DFT results

BiIn10Au4 [No. 2], neutral gold vacancy defect (VAu) (site 1 of 2), 30-site supercell by r²SCAN -> near-Fermi-level density of states (DOS, window half-width ≈ 0.4 eV) 0.375 states/eV per atom
Ga6Mg2Ba (100) [No. 71], 4.3 Å slab by AM05 -> calculated energy gap 0.0 eV
Ag7CuRh6 [No. 38] by PBEsol -> average volume per atom 15 Å³ per atom
Ag3O [P-31m], neutral O vacancy, 24-atom cell by r2SCAN+D4 -> near-Fermi-level density of states (DOS, window half-width ≈ 0.4 eV) 0.132 states/eV per atom
Au6Pd2Hf, (100) thin film, thickness: approx. 12 Å, indexing: ordered cell, substitution: Hg for outermost Au by HSEsol -> near-Fermi-level density of states (DOS, window half-width ≈ 0.2 eV) 0.301 states/eV per atom
BiLa2O2 [No. 139], magnesium dopant on a bismuth site (MgBi), with 20% magnesium by r²SCAN -> cell length a 4.115 Å, cell parameter along the c axis 13.93 Å, average distance from the dopant site to its 20 nearest neighbors 3.880 Å, atomic volume change ΔΩ/Ω0 -0.358 %
Ti2ZrHfSi8 [No. 25], neutral zirconium-on-hafnium antisite (ZrHf), 48-site supercell by r2SCAN+SOC -> near-Fermi-level density of states (DOS, window half-width ≈ 0.4 eV) 0.255 states/eV per atom
ZnCd3MgTe5 (11-20) [No. 160], 6.8 Å slab by LDA (remark: doubtful: it includes the strain energy of another functional's geometry) -> surface energy 0.4 J/m²